First-principles data

amorphous SiO2 after drying, with 1.4 free OH/nm² and exposed, strained Si centers, C atom (in C7H5CoO2; bonded to O and Co, and to O of the surface) of reacted CoCp(CO)2 (inserted into a surface Si-O bond), coverage 0.69 per nm² | PBEsol ΔSCF on r2SCAN+rVV10 geometries (remark: not checked against measurements; one small patch, and a learned potential made the glass; the surface is metastable, as it has a lower form; other products may be lower) | core-level C 1s binding-energy shift (relative to C bonded to O and Co in gaseous CoCp(CO)2) 0.71 eV